DFT-HSE06 predicts that monoclinic IrSbI (P2$_{1}$/c) has a theoretical energy gap of 0.00 eV.

DFT-r2SCAN predicts that trigonal SrEuGa$_{4}$H$_{4}$ (P-3m1) has a maximum atomic magnetic moment μ$_{max}$ of 6.70 μB, a μ_0M_s of 0.53 T, an absolute spin polarisation at the Fermi level of 47 % and an energy advantage of parallel spin alignment over the best alternative arrangement of 1 meV per magnetic atom.

PBEsol+DMFT at 600 K, paramagnetic predicts that double perovskite Sr$_{2}$CoOsO$_{6}$ (I4/m) (double counting: following, kelvin: 600) has a maximum persistent local magnetic moment along one axis in the paramagnetic state (DMFT) of 2.8 μB and a largest single-axis instantaneous local moment from dynamical mean-field theory of 2.84 μB.

DFT-PBE predicts that rhombohedral NpOsZn (R3m) has a calculated density of 15.08 g cm⁻³, a ΔE vs. competing phases of 51 meV/atom, an atomization energy per atom of 4.87 eV atom⁻¹ and a DOS at E$_{F}$ of 1.96 per eV per atom.